First-principles data

amorphous In-Ga-Zn-O (In:Ga:Zn = 2:1:2), Zn atom (bonded to 4 O; to 5 O without the defect; 2.79 Å from the defect) at an O vacancy (charge +2; the missing O was bonded to 2 In and 1 Zn; nearest metals In at 2.3 Å, In at 2.4 Å, Zn at 2.8 Å, In at 2.8 Å and In at 3.1 Å) by r2SCAN meta-GGA (remark: such values missed their lab check; a learned potential made the glass) => nuclear quadrupole coupling constant C_Q of ⁶⁷Zn 43.7 MHz, asymmetry parameter of the nuclear quadrupole interaction 0.26
reaction [Fe(NO3)(H2O)5]²⁺ + NO3⁻ ⇌ [Fe(NO3)2(H2O)4]⁺ + H2O in aqueous solution, ligand, in any protonation state: nitrate by ωB97M-V/SMD//B3LYP-D4 with 12 explicit outer waters (remark: this method missed its lab check; the method's mean absolute error on like measurements is 1.8 log units) => log10 of the stability constant at 25 °C -3.5, standard Gibbs energy of reaction (ΔrG°) at 25 °C 20.1 kJ mol⁻¹
gas-phase dissociation YCl3(C2H4)⁺ (in loosely held pieces) → YCl2(C2H4)⁺ + Cl by ωB97M-V//ωB97X-D3(BJ) (remark: not checked against measurements; DFT may falsely share the charge between the ion's pieces) => reaction energy for dissociation at 0 K 1.39 eV
reaction Me-amd* → CH3NC(CH3)NCH2* + H* on Ru(0001), Me-amd: N,N'-dimethylacetamidinate by optB88-vdW//rev-vdW-DF2 (remark: the same calculation in rev-vdW-DF2 missed its lab check) => forward barrier Ea,fwd, referenced to the adsorbed reactant 0.54 eV
amorphous In-Ga-Zn oxide (In:Ga:Zn = 1:1:2), In atom (bonded to 5 O; 3.33 Å from the defect) at interstitial H (charge -1; as a hydroxyl; nearest metals In at 2.5 Å, In at 2.6 Å, Zn at 2.6 Å, Zn at 2.8 Å and In at 2.9 Å) by r2SCAN meta-GGA (remark: such values missed their lab check, which had only other elements; a learned potential made the glass; metals trap two of the electrons, and in HSE06 such forms are almost never as stable as charge +1) => QCC C_Q for In-115 -220 MHz, asymmetry parameter of the nuclear quadrupole interaction 0.12
dissociation of adsorbed BH2 into adsorbed BH and H on Ir(111) by harmonic transition-state theory on RPBE//rev-vdW-DF2 => 200 °C forward rate constant, log10(k/s⁻¹) 13.0, 300 °C forward rate constant, log10(k/s⁻¹) 13.1, 400 °C forward rate constant, log10(k/s⁻¹) 13.1, base-10 logarithm of the per-site reverse rate constant in s⁻¹ at 300 °C and unit coverages 8.4
4H-SiC, Nb on the C site (Nb_C), 4H polytype, quasi-cubic (k) C site, charge +2, 1 unpaired electron, Nb relaxed off the site, no free-carrier scattering, 1e20 defects/cm³, averaged over directions by PBEsol (partly with r2SCAN force constants) + T-matrix and Boltzmann transport (remark: the same calculation in r2SCAN missed its lab check on dopants that give free carriers; the defect's scattering is probably a little low; leaves out scattering by the defect's spin or reorientation; from a small supercell, whose images affect the defect strongly) => suppression of the phonon thermal conductivity at room temperature 71 %, excess thermal resistivity at room temperature 5.7 m K/kW
anatase TiO2, Al on the Ti site (Al_Ti), charge -1, atom: Ti with 6 O at 1.87 to 2.00 Å, 3.7 Å from the defect by r2SCAN ΔSCF (remark: such values missed their lab check, which had only other elements) => change in titanium 2p binding energy from its perfect-crystal value -0.13 eV, initial-state contribution to the Ti 2p core-level shift relative to the perfect crystal -0.17 eV, ΔEB(Ti 2p) due to final-state effects (vs. the pristine host) 0.04 eV
amorphous ternary oxide containing gallium and zinc in a mole ratio of 1 to 2, O atom (bonded to 1 Ga and 2 Zn; to 2 Ga and 2 Zn without the defect; 3.09 Å from the defect) at interstitial H (charge -1; as H on metal; nearest metals Zn at 1.6 Å, Zn at 1.8 Å, Ga at 2.8 Å, Ga at 2.9 Å and Ga at 3.1 Å) by r2SCAN meta-GGA (remark: not checked against measurements; a learned potential made the glass; usually not the lowest form at this charge; without the cell's charged background, about 0.2 eV higher per unit of positive charge; with the core hole its sign may differ) => initial-state O 1s core-level shift (CLS) from the mean O binding energy in the defect-free film -0.27 eV, O 1s BE shift (initial state only, same atom, defective minus pristine) -0.28 eV
gas-phase electron-impact dissociative ionization e + WOCl4(OH2) → WOCl3(OH2)⁺ + Cl + 2e by r2SCAN-D4//ωB97X-D3(BJ) (remark: not checked against measurements) => thermochemical reaction threshold ΔE(0 K) 10.57 eV
the reaction MoO(NH3)Cl* → MoO(HCl)(NH2)* on Mo/N-terminated β-Mo2N(001) by harmonic transition-state theory on optB88-vdW//rev-vdW-DF2 (remark: the same calculation in rev-vdW-DF2 missed its lab check on barriers; only an estimate, as no saddle converged) => 200 °C forward rate constant, log10(k/s⁻¹) -11.7, 300 °C forward rate constant, log10(k/s⁻¹) -7.1, 400 °C forward rate constant, log10(k/s⁻¹) -3.8, log10 of the reverse rate coefficient in s⁻¹ at 300 °C 10.5
Ga2O3 (C2/m, No. 12), β-gallia-type structure, axes b < c < a, β = 104°, in tension along [001], other stresses relaxed by r2SCAN meta-GGA => true stress at 8.1% tensile strain 15.0 GPa, true stress at 8.4% tensile strain 13.9 GPa, true stress at 8.8% tensile strain 12.9 GPa, true stress at 10% tensile strain 8.78 GPa
wurtzite GaN (P63mc), Fe on Ga's site next to a vacancy of N, charge 0, spin 2, about Cs symmetry, nucleus: Ga with 4 N at 1.92 to 1.96 Å, 3.16 Å from the atom with the most spin, mean of 4 alike by DD-PBE0 on HSE06 geometries (remark: the isotropic part lacks core polarization) => Fermi contact term for ⁶⁹Ga 10.0 MHz, Ga-69 dipolar hyperfine constant A_dip (A∥ = A_iso + 2A_dip) 0.89 MHz
amorphous ternary oxide containing gallium and zinc in a mole ratio of 1 to 1, Ga atom (bonded to 4 O; 3.96 Å from the defect) at interstitial H (charge +1; as a hydroxyl; nearest metals Ga at 2.4 Å, Ga at 2.4 Å, Ga at 2.9 Å, Ga at 3.1 Å and Ga at 3.7 Å) by LAK on r2SCAN geometries (remark: such values missed their lab check; a learned potential made the glass) => ⁷¹Ga quadrupole coupling C_Q (eQV_zz/h) 13.5 MHz
gaseous SnCl2(OEt), name: dichloro(ethoxo)tin by ωB97M-V//ωB97X-D3(BJ) => Sn(5s) character of the hole left by vertical ionisation 27 %, Cl(3p) character of the hole left by vertical ionisation 27 %, Sn(5p) character of the hole left by vertical ionisation 23 %, O(2p) character of the hole left by vertical ionisation 15 %, RMS radius of the orbital vacated by vertical ionization 2.1 Å
AlN (10-10) surface, no adsorbates, etch step *AlCl2 + Cl2(g) → *AlCl2-Cl + Cl (on 1 Al and 1 N) (Cl2 splitting its Cl-Cl bond; once the site has reacted with 2 Cl2), 0.93 nm² cell by HSE06-D3(BJ)//r2SCAN+rVV10 (remark: not checked against measurements) => adsorption energy before reaction (negative if bound) -1.07 eV
SiI adsorbed on Si-terminated Mo5Si3(110) by r2SCAN+rVV10//rev-vdW-DF2 (remark: the same calculation in rev-vdW-DF2 missed its lab check) => formation energy relative to SiH4(g), HI(g) and H2(g) -1.60 eV
free pair of neutral hydrogen and zirconium atoms, lowest electronic state found by scalar-relativistic r2SCAN => HOMO eigenvalue at an interatomic distance of 0.25 Å -4.05 eV, HOMO eigenvalue at an interatomic distance of 0.3 Å -4.04 eV, HOMO eigenvalue at an interatomic distance of 0.35 Å -3.95 eV, HOMO eigenvalue at an interatomic distance of 0.4 Å -3.79 eV, HOMO eigenvalue at an interatomic distance of 0.45 Å -4.17 eV, HOMO eigenvalue at an interatomic distance of 0.5 Å -3.96 eV
gaseous hafnium tetraiodide (HfI4), I atom (bonded to Hf; one of 4 alike), isolated molecule by RPBE ΔSCF on r2SCAN+rVV10 geometries (remark: its lab check passed, but lacked some of these elements) => I 3d5/2 binding energy (referenced to the vacuum level, calibrated to one measured line) 626.22 eV, I 3d5/2 XPS chemical shift referenced to the I atom bonded to H in the free HI molecule -1.34 eV
adsorbate-free Si0.75Ge0.25(001)-(2×1) with its in-plane lattice constrained to that of Si (−1.0%), reaction Ge (adatom) + Si (top layer) → Ge (top layer) + Si (adatom) (an adatom's exchange into the top layer), 2.36 nm² cell by RPBE//r2SCAN+rVV10 (remark: not checked against measurements; a spin crossing wasn't calculated; one random arrangement of the alloy) => reaction barrier 1.23 eV, reverse activation barrier Ea(rev) 0.91 eV
IrSi (Pnma, No. 62), V_Ir–C complex by PBEsol on rescaled r2SCAN geometries (remark: not checked against measurements) => common logarithm of the vacancy content per matrix atom that puts half of the C in C–vacancy complexes at 100 °C -7.4, common logarithm of the vacancy content per matrix atom that puts half of the C in C–vacancy complexes at 400 °C -4.2, common logarithm of the vacancy content per matrix atom that puts half of the C in C–vacancy complexes at 800 °C -2.7
gas-phase dissociation Rh(hfac)(CO)2 → Rh(hfac)(CO) + CO, hfac: hexafluoroacetylacetonato by ωB97M-V//ωB97X-D3(BJ) (remark: not checked against measurements) => BDE(0 K) 2.04 eV
amorphous In-Ga-Zn-O (In:Ga:Zn = 5:1:3), O atom (neighbours In at 2.13 Å (which has 6 O), In at 2.25 Å (5 O), In at 2.28 Å (6 O), In at 2.30 Å (6 O)), defect-free, quenched sample 2 by r2SCAN meta-GGA (remark: not checked against measurements; a learned potential made the glass) => initial-state O 1s core-level shift (CLS) from the mean O binding energy in the defect-free film -0.39 eV
sphalerite-structure Ga0.75Sc0.25N:Gd (12.5 at.% of cations), stress-free, one quasi-random Ga30Sc12Gd6N48 cell by r2SCAN+rVV10 (remark: not checked against measurements) => lattice parameter a 4.683 Å
interstitial O in amorphous In-Ga-O with an In/Ga atomic ratio of 1/2, charge -2, as an oxide ion, with O bonded to Ga at 1.98 Å, Ga at 2.08 Å, In at 2.21 Å, In at 2.46 Å by r2SCAN meta-GGA (remark: a learned potential made the glass) => harmonic frequency of the defect's highest localized mode with the host clamped 476 cm^-1, atoms-in-molecules (AIM) charge on that oxygen atom -1.32 e
gaseous MoCp(OMe)2, name: (cyclopentadienyl)dimethoxomolybdenum by B2GP-PLYP-D3(BJ)//ωB97X-D3(BJ) (remark: not checked against measurements) => VIE 5.98 eV, adiabatic IP 5.50 eV, EA (adiabatic) 0.74 eV, vertical detachment energy (VDE) of the anion 1.11 eV
TiN(111) fully covered by NH groups sitting where the next N atoms would be, (dimethylamino)trimethylsilane adsorbed, 0.93 nm² cell by transition-state theory on rev-vdW-DF2//r2SCAN+rVV10 (remark: not checked against measurements) => Arrhenius E_des for intact molecular desorption at 250 °C 0.47 eV, log10 of the molecular desorption rate constant in s⁻¹ at 150 °C 11.9, log10 of the molecular desorption rate constant in s⁻¹ at 250 °C 13.0
reaction acac* → CH3C(O)CHC(CH2)O* + H* on Si-terminated PtSi(011) (axes b < a < c), acac: acetylacetonate by rev-vdW-DF2 (remark: this method missed its lab check) => forward barrier Ea,fwd, referenced to the adsorbed reactant 0.39 eV
non-crystalline InGaZnO4 formed by cooling at 3 kelvin per picosecond, In atom (neighbours O at 2.07, 2.10, 2.11, 2.14 and 2.23 Å; nearest metal Ga at 2.93 Å; 2.28 Å from the defect) at an O vacancy (charge +1; the missing O was bonded to 3 In; nearest metals In at 2.1 Å, In at 2.2 Å, In at 2.3 Å, Zn at 2.9 Å and Ga at 3.4 Å) by HSE06 on r2SCAN geometries (remark: not checked against measurements; a learned potential made the glass; this method's Ga and In couplings were 30 to 70% too small in two measured radicals; the isotropic part lacks core polarization; this form is never the stable one in HSE06) => isotropic part of the ¹¹⁵In hyperfine tensor 214 MHz, principal ¹¹⁵In hyperfine coupling constant of least magnitude 201 MHz, ¹¹⁵In A-tensor principal value (middle by absolute value) 202 MHz, ¹¹⁵In HFCC (largest-magnitude principal component) 239 MHz
clean Si(001)-2×1, with its top layer of Sb, neutral In atom on Si's site, 2.36 nm² cell by HSE06-D3(BJ)//r2SCAN+rVV10 (remark: r2SCAN+rVV10 missed its lab check; its electronic state is in doubt) => energy change on moving the atom from the ninth to the second layer -0.77 eV, third-layer segregation energy between the dimer rows, referenced to the ninth layer, negative if favourable -0.48 eV, segregation energy from layer 9 to layer 4 (between dimer rows), negative if favorable -0.29 eV
the Si vacancy on Si-terminated fluorite NiSi2(111), ideal cut, lowest-energy termination by r2SCAN meta-GGA (remark: not checked against measurements; which defect holds an off-stoichiometry is unsure; this ideal face wouldn't be stable in equilibrium) => effective energy of formation at 300 °C with respect to the bulk stoichiometric crystal 0.94 eV
Y-substituted polar orthorhombic HfO2 with Y on 6.25% of cation sites and 1.56% of the O sites vacant to compensate it, (001) film at -3% biaxial strain, one quasi-random Hf30Y2O63 cell by r2SCAN+rVV10 (remark: not checked against measurements) => mean static dielectric constant at fixed strain 19.4, out-of-plane static dielectric constant at fixed strain 21.6, direction-averaged optical permittivity 4.70, ε11^S (static, a = long axis) 17.0, κ along b (static, fixed strain) 19.7, static k value along the polar c axis at fixed strain 21.6